Compound & Space group & System & Method & Remark & Highest Γ-point phonon frequency [cm^-1] \\
\hline
gamma-TiAl & - & - & LDA & without LO-TO splitting & 317 \\
Ag$_{4}$Pd$_{4}$Ge & I4/mmm & using the Cu$_{4}$Ag$_{4}$Ge cell parameters & GGA-PBEsol & without LO-TO splitting & 221 \\
Ba2HfZrO6 & Fm-3m & -3% biaxial strain in the (001) plane & HSE & without LO-TO splitting & 902 \\
ZnGeTe$_{2}$ & P3m1 & - & rev-vdW-DF2 & without LO-TO splitting & 179 \\
Li$_{2}$SnF$_{6}$ & P$\bar{3}$1m & - & SG4 & without LO-TO splitting & 547 \\
ZnSnF6 & Fm-3m & - & LDA & without LO-TO splitting & 671 \\
AlVO$_{4}$ & F$\bar{4}$3m & - & PET-OMAD-S (machine-learned potential) & without LO-TO splitting & 1027 \\
InGaSe2I2 & Cm & - & r²SCAN+D3(BJ) & without LO-TO splitting & 262 \\
BaBiO$_{2}$I & I4mm & +2.25% [100]/[001] shear strain & GGA-PBEsol & without LO-TO splitting & 393 \\
WMoSiGe$_{3}$ & Amm2 & - & PET-OMat-S (machine-learned potential) & without LO-TO splitting & 314 \\
SnTaNbO$_{6}$ & Cm & +1% isotropic strain within the (001) plane & HSE & without LO-TO splitting & 886 \\
ordered TiIn$_{0.5}$Ga$_{0.5}$ & P4/mmm & - & HISS & without LO-TO splitting & 268 \\